Formula; Space group; System; Method; Remark; Result
In2K2O2TeS; No. 25; -; r2SCAN+rVV10; -; N(E) within ~0.2 eV of E_F 0.169 states/eV per atom
In5Cu3Ag2; No. 156; at the lattice parameters of Ni2Cu3In5; DFT-PBEsol; doubtful; N(E) within ~0.2 eV of E_F 0.330 states/eV per atom
Zn2Pt2Sc; No. 123; -; PBEsol+SOC; -; N(E) within ~0.2 eV of E_F 0.548 states/eV per atom
ZrPdSi; P63mc; -; DFT (LDA); -; N(E) within ~0.2 eV of E_F 0.280 states/eV per atom
AgAuGa8; C222; -; DFT-PBEsol; doubtful; N(E) within ~0.2 eV of E_F 0.382 states/eV per atom
RuNb3; No. 63; -; DFT-PBEsol; -; N(E) within ~0.2 eV of E_F 0.608 states/eV per atom
ScTaMo4; C2/m; -; DFT-r2SCAN; -; N(E) within ~0.2 eV of E_F 0.714 states/eV per atom
Ba3BiO; Pm-3m; +2% biaxial strain in the (111) plane, other dimensions held; vdW-DF3-opt1; -; "N(E) within ~0.2 eV of E_F 0.553 states/eV per atom; E_strained − E_unstrained 7.046 meV per atom; average in-plane stress (σ_xx + σ_yy)/2 (tensile > 0) 1.814 GPa"
Pd5Cu; Cmmm; +0.75% biaxial strain in the (001) plane; DFT (LDA); -; N(E) within ~0.2 eV of E_F 1.409 states/eV per atom
Pd2Ni2Si; No. 65; -; MVS; -; N(E) within ~0.2 eV of E_F 0.631 states/eV per atom
SnGeS3; No. 162; -; MS2; -; N(E) within ~0.2 eV of E_F 0.442 states/eV per atom
PtAs2O2; No. 166; -; vdW-DF-cx; doubtful; N(E) within ~0.2 eV of E_F 0.312 states/eV per atom
Ni2Co2Fe3Mn3; No. 99; ε_biax = -2.25% in the (001) plane, all other strains zero; DFT-PBEsol; doubtful; "N(E) within ~0.2 eV of E_F 1.373 states/eV per atom; spin polarisation near the Fermi level 14.28 %; largest local magnetic moment (spin contribution) 2.034 μB; E_strained − E_unstrained 14.47 meV per atom; average in-plane stress (σ_xx + σ_yy)/2 (tensile > 0) -11.28 GPa"
HgPb3Te4; No. 123; at 6 GPa; rMS-RPBEl; doubtful: the average over energy may be far from the value at the Fermi level itself, and can even change the other way; N(E) within ~0.2 eV of E_F 0.298 states/eV per atom
PtPd3Ni4; I4/mmm; -1.5% biaxial strain in the (001) plane; DFT-r2SCAN; -; "N(E) within ~0.2 eV of E_F 1.179 states/eV per atom; spin polarisation near the Fermi level -75.60 %; largest local magnetic moment (spin contribution) 0.876 μB"
Sc2Ru4GaIn; P4/mmm; -; DFT-r2SCAN; -; N(E) within ~0.2 eV of E_F 1.089 states/eV per atom